{"compound": "amorphous Si73Al27 oxynitride with 43% N", "method": "r2SCAN+rVV10", "remark": "a learned potential made the glass", "harmonic specific heat at 500 K [J/(g K)]": 0.974, "harmonic specific heat at 600 K [J/(g K)]": 1.04}
{"compound": "amorphous tin-germanium-sulfur (12 at.% Sn, 35 at.% Ge and 53 at.% S)", "method": "r2SCAN+rVV10", "remark": "a learned potential made the glass", "harmonic specific heat at 100 K [J/(g K)]": 0.259, "harmonic specific heat at 150 K [J/(g K)]": 0.329, "harmonic specific heat at 200 K [J/(g K)]": 0.368, "harmonic specific heat at 250 K [J/(g K)]": 0.390, "harmonic specific heat at 300 K [J/(g K)]": 0.404, "harmonic specific heat at 400 K [J/(g K)]": 0.419}
{"compound": "a-Al17.5Hf13.4La6.3O62.7", "method": "r2SCAN+rVV10", "remark": "a learned potential made the glass", "harmonic specific heat at 100 K [J/(g K)]": 0.148, "harmonic specific heat at 150 K [J/(g K)]": 0.225, "harmonic specific heat at 200 K [J/(g K)]": 0.290, "harmonic specific heat at 250 K [J/(g K)]": 0.340, "harmonic specific heat at 300 K [J/(g K)]": 0.378, "harmonic specific heat at 400 K [J/(g K)]": 0.428}
{"compound": "amorphous Si75Al25 oxynitride with 20% N", "method": "r2SCAN+rVV10", "remark": "a learned potential made the glass", "harmonic specific heat at 100 K [J/(g K)]": 0.233, "harmonic specific heat at 150 K [J/(g K)]": 0.389, "harmonic specific heat at 200 K [J/(g K)]": 0.524, "harmonic specific heat at 250 K [J/(g K)]": 0.639, "harmonic specific heat at 300 K [J/(g K)]": 0.735, "harmonic specific heat at 400 K [J/(g K)]": 0.880}
{"compound": "amorphous arsenic-antimony-selenium (21 at.% As, 46 at.% Sb and 33 at.% Se)", "method": "r2SCAN+rVV10", "remark": "a learned potential made the glass", "harmonic specific heat at 100 K [J/(g K)]": 0.196, "harmonic specific heat at 150 K [J/(g K)]": 0.224, "harmonic specific heat at 200 K [J/(g K)]": 0.237, "harmonic specific heat at 250 K [J/(g K)]": 0.243, "harmonic specific heat at 300 K [J/(g K)]": 0.246, "harmonic specific heat at 400 K [J/(g K)]": 0.250}
{"compound": "amorphous La53Te47 oxide", "method": "r2SCAN+rVV10", "remark": "a learned potential made the glass", "harmonic specific heat at 100 K [J/(g K)]": 0.181, "harmonic specific heat at 150 K [J/(g K)]": 0.245, "harmonic specific heat at 200 K [J/(g K)]": 0.290, "harmonic specific heat at 250 K [J/(g K)]": 0.322, "harmonic specific heat at 300 K [J/(g K)]": 0.344, "harmonic specific heat at 400 K [J/(g K)]": 0.373}
{"compound": "a-Hf24.8Y15.2O35.4N24.6", "method": "r2SCAN+rVV10", "remark": "a learned potential made the glass", "harmonic specific heat at 500 K [J/(g K)]": 0.336, "harmonic specific heat at 600 K [J/(g K)]": 0.346}
{"compound": "amorphous Si-doped In2O3 (20 cation % Si)", "method": "r2SCAN+rVV10", "remark": "a learned potential made the glass", "harmonic specific heat at 500 K [J/(g K)]": 0.465, "harmonic specific heat at 600 K [J/(g K)]": 0.482}
{"compound": "amorphous B50Si50 at 2.318 g/cm³", "method": "r2SCAN+rVV10", "remark": "a learned potential made the glass", "harmonic specific heat at 100 K [J/(g K)]": 0.273, "harmonic specific heat at 150 K [J/(g K)]": 0.470, "harmonic specific heat at 200 K [J/(g K)]": 0.636, "harmonic specific heat at 250 K [J/(g K)]": 0.767, "harmonic specific heat at 300 K [J/(g K)]": 0.869, "harmonic specific heat at 400 K [J/(g K)]": 1.01}
{"compound": "a-Y21.8Si15.2O63", "method": "r2SCAN+rVV10", "remark": "a learned potential made the glass", "harmonic specific heat at 500 K [J/(g K)]": 0.632, "harmonic specific heat at 600 K [J/(g K)]": 0.659}
{"compound": "amorphous Si83B17 oxide", "method": "r2SCAN+rVV10", "remark": "a learned potential made the glass; the cells have voids", "harmonic specific heat at 500 K [J/(g K)]": 0.999, "harmonic specific heat at 600 K [J/(g K)]": 1.07}
{"compound": "a-Si19.7Mg9.5Ti7.3O63.5", "method": "r2SCAN+rVV10", "remark": "a learned potential made the glass", "harmonic specific heat at 100 K [J/(g K)]": 0.266, "harmonic specific heat at 150 K [J/(g K)]": 0.428, "harmonic specific heat at 200 K [J/(g K)]": 0.560, "harmonic specific heat at 250 K [J/(g K)]": 0.666, "harmonic specific heat at 300 K [J/(g K)]": 0.751, "harmonic specific heat at 400 K [J/(g K)]": 0.874}